First-principles data

Q: What does DFT-r2SCAN give for KPd2Pb intermetallic in No. 59?
A: The volume is 27.0 Å3/atom.

Task: estimate the r2SCAN+rVV10 result for AlSiTe in No. 166.
Answer: volume 27.1 Å3/atom